- Ta<sub>2</sub>NbV<sub>2</sub>C<sub>5</sub> (I4/mmm), (110)-oriented surface, thickness t = 6.5 Å: hybrid DFT (HSE06) (remark: doubtful: it includes the strain energy of another functional's geometry) surface formation energy 1.42 J/m^2
- AlInO<sub>3</sub> (R3c): DFT (r2SCAN) ΔE<sub>f</sub> -2.52 eV atom⁻¹
- vanadium tetraphosphide (C2/m), (001)-oriented surface, thickness t = 19.5 Å: DFT (r2SCAN) average nearest-neighbor distance ⟨d<sub>NN</sub>⟩ 2.210 Å, slab thickness between the outermost nuclei 18.02 Å, closest atom–atom distance 2.074 Å
- Mo4S5Se2Te (Pm), sheet, 2 layers: r²SCAN+D3(BJ) theoretical band gap 0.94 eV
- MnFe (P-6m2), Cr substituting for Fe, 1 in 18: r²SCAN+rVV10 substitution energy 0.05 eV
- EuI2 (Pbca): hybrid DFT (HSE06) net magnetization 2.33 μB/atom
- Al<sub>2</sub>Ga<sub>2</sub>P<sub>3</sub>Sb (Pm), Te<sub>Sb</sub>, 1/4 substitution: DFT (PBEsol) substitution energy 0.30 eV
- Ti<sub>6</sub>SnGePt (P-6): HISS average volume per atom 16.9 A^3/atom
- PdFe<sub>3</sub>Ti<sub>4</sub> (P4/mmm), neutral v<sub>Fe</sub> (site 3 of 3), 32-atom host supercell: DFT (r2SCAN) (remark: doubtful) D(E) averaged from about 0.4 eV below to about 0.4 eV above E<sub>F</sub> 0.726 states/eV per atom, spin polarisation near the Fermi level -11.08 %, net μ<sub>spin</sub> per cell 3.261 μ_B, largest local magnetic moment (spin contribution) 2.071 μ_B
- MnMg<sub>2</sub>Cl<sub>6</sub> (C2/m), two-dimensional structure, 1-layer: DFT (r2SCAN) ionisation energy 6.92 eV
- AlPt<sub>4</sub>Mg<sub>2</sub>Si<sub>3</sub> (P-4m2), neutral Pt<sub>Si</sub> (8-fold site), 40-atom host supercell, chemical potentials taken from the elemental phases: DFT (PBEsol) ΔE<sub>f</sub> -0.82 eV
- Mo<sub>3</sub>S<sub>3</sub>I (R-3), neutral v<sub>Mo</sub>, 28-atom host supercell, chemical potentials taken from the elemental phases: r²SCAN+SOC (remark: doubtful: it includes the strain energy of another functional's geometry) ΔE<sub>f</sub> 2.27 eV